| formula | space group | system | functional | phononic part of the thermal conductivity for heat flow along the crystallographic a axis [W/m·K] | lattice thermal conductivity along the b axis [W/m·K] | κ$_{L}$,c [W/m·K] |
|---|---|---|---|---|---|---|
| NiSiSe$_{3}$ | C2/m | T = 300 K | r2SCAN+rVV10 | 1.0 | 26 | 1.2 |
| Cr$_{2}$WF$_{8}$ | P$\bar{1}$ | T = 300 K | r2SCAN+U | 3.6 | 1.7 | 2.4 |